DFT results

Cu2Al5 (I4/mmm) (-0.75% biaxial strain in the (100) plane) was studied in EAM (force field), where its strain energy E$_s$ equals 1.111 meV per atom and its mean in-plane normal stress in the tension-positive convention equals -1.661 GPa.